Calculations on In₂Ga₃AlNP₅ (space group Cm, monoclinic) with AM05 (remark: doubtful: it includes the strain energy of another functional's geometry) yield a formation energy referenced to the Cm phases of In₅AlNP₅ and Ga₅AlNP₅ of -8.829 meV atom⁻¹.